According to HISS, the (100) surface of Cs3VO2S2 (space group Imm2) (6.5 Å film) has a theoretical lowest direct bandgap of 4.013 eV.

According to SCAN+rVV10, Zn substituting for Al (next to 4 Co and 4 Ti) in TiTaCo2Al4 (space group P4mm) (12.5% Zn) has an electronic density of states near the Fermi level (within about 0.4 eV) of 0.641 states/eV per atom.

At the HSE06@PBE level, a (010)-oriented surface of SiGe (space group Cm, #8) (5.9 Å film, hydrogen-capped) shows a theoretical band gap of 2.12 eV. Experimentally, Si0.5Ge0.5 (alloy, amorphous) has an optical gap of 1.45 eV (film, hydrogenated a-Si,Ge:H, about 50 at.% Ge, glow discharge, Tauc plot).

At the EAM (force field) level, the (010) surface of Ti3AuAl2 (space group Cmmm) (11.7 Å film) shows a surface formation energy of 1.05 J/m².

At the HSE06 level, a (11-20)-oriented surface of corundum-type Ti2O3 (space group R-3c, #167) (7.6 Å film) shows a theoretical band gap of 0.88 eV. In the lab, bulk Ti2O3 (α, R-3c) shows a band gap of 0.1 eV (approximate value).

At the PET-OMAD-S (machine-learned potential) level, a neutral Si monovacancy (V_Si) (site 3 of 3) in Ru6TiSi5 (space group C2/m, #12) (36-atom cell, from the pure elements) shows a formation energy of 1.57 eV.

According to OFR2, a (110)-oriented surface of Al2Ru3Mo (space group P4/mmm, #123) (8.4 Å film) has a work function Φ of 4.70 eV.

According to HSE06, AlSc4SeS2 (space group P2/m, #10) has an average volume per atom of 19.3 Å^3/atom.

At the r²SCAN level, VZr2C (space group P6_3/mmc, #194) shows a lattice parameter along the a axis of 3.276 angstrom, a c-axis length of 14.38 angstrom, a ρ_calc of 6.100 g/cm^3, a ⟨dNN⟩ of 2.471 angstrom and a minimum atomic pair distance r_min of 2.311 angstrom.

At the r2SCAN+rVV10 level, YScSn (space group P4/nmm) shows an electronic density of states near the Fermi level (within about 0.2 eV) of 0.719 states/eV per atom.

According to vdW-DF3-opt2, Al substituting for Be in BeZn2S3 (space group Imm2) (1 in 5) has a theoretical largest Eg near the Fermi energy of 2.647 eV and a theoretical E_gap (HOMO-LUMO) of 0.000 eV.

At the r²SCAN level, FeYbGe (space group C2/m, #12) shows a magnetic moment of 0.87 μB/atom.

According to SOGGA, a neutral Co vacancy (next to 4 Co and 4 Fe) in Fe3Co4 (space group R3m) (28-atom cell, Co-rich) (remark: doubtful: it includes the strain energy of another functional's geometry) has a formation energy of 1.87 eV.

According to MACE-MPA-0 (machine-learned potential), a Ti-for-Ca substitution (Ti_Ca) (4-fold site) in Pd2Ca5 (space group P-1, #2) (1 in 20) has a substitutional energy of 1.17 eV.

According to HSE12s, a (10-10)-oriented surface of AlRuZr (space group P-62m, #189) (8.4 Å film) (remark: doubtful: it includes the strain energy of another functional's geometry) has a surface formation energy of 1.83 J/m².

According to HSE06, the (001) surface of ZrF4 (space group P21/c) (3.8 Å film) has an electron affinity χ of 4.85 eV.

According to LDA, an O-for-N substitution (O_N) (3-fold site) in Zr3N4 (space group R-3m, #166) (1 in 28) has a theoretical largest Eg near the Fermi energy of 1.046 eV and a theoretical E_gap (HOMO-LUMO) of 0.000 eV. Experiment gives undoped Zr3N4 (cubic (c-Zr3N4), I-43d) a band gap of 1.6 eV.

According to SOGGA11, a neutral Si monovacancy (V_Si) (site 3 of 3) in Sn2Si3 (space group I-4m2, #119) (30-atom cell, Si-rich) (remark: doubtful: it includes the strain energy of another functional's geometry) has a formation energy of 1.02 eV.

According to r²SCAN, a neutral As monovacancy (V_As) (site 1 of 5) in Ga6InP2As5 (space group Imm2, #44) (28-atom cell) has a mean outward displacement of first-shell atoms from the defect site of -0.187 angstrom and a maximum host-atom displacement of 0.713 angstrom.

According to AM05, a neutral Bi monovacancy (V_Bi) in BiCuBaTe3 (space group P-1, #2) (36-atom cell) (remark: doubtful) has a total magnetic moment per cell of 0.001 μB and a largest on-site spin moment of 0.000 μB.

At the r2SCAN+SOC level, a (110)-oriented surface of Zn4PtY5 (space group P4/mmm, #123) (10.0 Å film) shows a work function Φ of 3.46 eV.

According to PBEsol+D3(BJ)-ATM, neutral O in an interstitial position (O_i) in IrRaNaH6 (space group F-43m, #216) (36-atom cell) has a total magnetic moment per cell of 2 μB and a largest on-site spin moment of 1.198 μB.

According to HISS, CuScBaTe3 (space group Cmcm, #63) has a theoretical largest Eg near the Fermi energy of 1.157 eV and a theoretical E_gap (HOMO-LUMO) of 1.157 eV.

At the SG4 level, a Cd-for-Zn substitution (Cd_Zn) (next to 2 Ga and 1 Zn) in Ga2Zn4Ba3 (space group C2/m, #12) (1 in 12) (remark: doubtful: it includes the strain energy of another functional's geometry) shows a substitutional energy of -0.15 eV.